Calculated properties

According to PBEsol on r2SCAN+rVV10 geometries, a hexagonal wurtzite Al₀.₆₇Sc₀.₃₃N(0001) slab between the Ti-terminated (111) surfaces of two TiN electrodes shorted together (8 cation planes thick, ordered alloy with zigzag chains of the rarer cation, rock-salt TiN strained to fit the film, abrupt single-domain model, polarized from bottom to top, with one added H atom in the layer of cation plane 4 from the bottom, one per 55 Å², neutral cell) (remark: not checked against measurements; the electrode is strained by up to 5.6%) has a formation energy of the added H (relative to H2 at 0 K, uncorrected) of 1.15 eV.